With DFT-r2SCAN, we obtain for the (1 0 -1) O4PtZn2 surface (P2_1/m) a surface energy of 1.36 J/m2.
Calculations on the (10-12) surface of CuIrO2 (P63/mmc) with r2SCAN+U (remark: may be polar) yield a surface energy of 1.40 J/m2.